First-principles data

Compound; Case; Functional; Remark; Result
nitrogen vacancy near the interface of (1-100)-oriented GaN with SiO2; 3.3 Å into the GaN from interface 1, at a site bonded to 4 Ga; HSE06; "one site in one model; this method missed its lab check"; A_iso(69Ga) of the atom with the highest spin population, q = +2 147.2 MHz
N vacancy plus H close to the interface between Si3N4 and a polar face of GaN; 3.9 Å into the GaN from interface 1, the Ga face, (0001), of GaN against Si3N4; HSE06; "one site in one model; this method missed its lab check"; A_iso(69Ga) of the atom with the highest spin population, q = +1 713.6 MHz